Computed values

Rb12Li5AuAl6H36 [R-3, #148], without spin polarization; r²SCANh; density: 2.73 g/cm³
K4Be3O5 [C2/c, #15]; r²SCAN; density: 2.49 g/cm³; formation energy ΔEcp relative to the most competing phases: -24 meV atom⁻¹; cohesion energy: 4.62 eV per atom
BiMg2O2(AsO4) [Cmcm, #63]; r²SCAN; density: 5.45 g/cm³; formation energy ΔEcp relative to the most competing phases: 13 meV atom⁻¹; cohesion energy: 4.62 eV per atom
CdAlSbS [Pca21]; r²SCAN+rVV10; density: 4.56 g/cm³; formation energy ΔEcp relative to the most competing phases: 46 meV atom⁻¹; cohesion energy: 3.28 eV per atom
Zr5SiSb3 [P63/mcm, #193]; r²SCAN; density: 7.47 g/cm³; formation energy ΔEcp relative to the most competing phases: -19 meV atom⁻¹; cohesion energy: 5.42 eV per atom; density of states at the Fermi level: 0.42 per eV per atom
Cu2HgSiTe3S [Cm, #8]; r²SCAN; density: 6.24 g/cm³; formation energy ΔEcp relative to the most competing phases: 51 meV atom⁻¹; cohesion energy: 3.04 eV per atom
Ti4AgC3 [P63/mmc, #194]; GGA-PBEsol; density: 5.86 g/cm³; formation energy ΔEcp relative to the most competing phases: 40 meV atom⁻¹; density of states at the Fermi level: 0.56 per eV per atom
KSnO2 [P-1, #2]; r²SCAN; density: 4.49 g/cm³; formation energy ΔEcp relative to the most competing phases: 26 meV atom⁻¹; cohesion energy: 4.16 eV per atom
La5Au2As [Pbam, #55]; r²SCAN+rVV10; density: 7.94 g/cm³; formation energy ΔEcp relative to the most competing phases: 105 meV atom⁻¹; cohesion energy: 4.79 eV per atom; density of states at the Fermi level: 0.99 per eV per atom
Nb3SeS3 [P63/m, #176]; r²SCAN; density: 5.24 g/cm³; formation energy ΔEcp relative to the most competing phases: 38 meV atom⁻¹; cohesion energy: 5.58 eV per atom; density of states at the Fermi level: 0.44 per eV per atom
Mg2WMoO6 [P1]; r²SCAN+U; density: 6.39 g/cm³; formation energy ΔEcp relative to the most competing phases: 59 meV atom⁻¹
Y3Cu3Sb4 [I-43d, #220]; r²SCAN+rVV10; density: 7.23 g/cm³; formation energy ΔEcp relative to the most competing phases: 3 meV atom⁻¹; cohesion energy: 4.49 eV per atom
La4AuCl3 [I4/mmm, #139]; r²SCAN+rVV10; density: 6.73 g/cm³; formation energy ΔEcp relative to the most competing phases: -19 meV atom⁻¹; cohesion energy: 4.79 eV per atom; density of states at the Fermi level: 0.50 per eV per atom
MgFe(CO3)2 [R-3, #148]; r²SCAN+rVV10; density: 3.55 g/cm³; formation energy ΔEcp relative to the most competing phases: 8 meV atom⁻¹; cohesion energy: 5.79 eV per atom [measured: MgFe(CO3)2 (pistomesite, R-3c): density 3.42 g/cm³ (single crystal)]
MgNbBr6 [P-31c, #163]; r²SCAN+rVV10; density: 4.24 g/cm³; formation energy ΔEcp relative to the most competing phases: 36 meV atom⁻¹; cohesion energy: 3.45 eV per atom
Ba2Bi3 [Immm, #71]; r²SCAN+rVV10; density: 7.78 g/cm³; formation energy ΔEcp relative to the most competing phases: -14 meV atom⁻¹; cohesion energy: 3.37 eV per atom; density of states at the Fermi level: 0.45 per eV per atom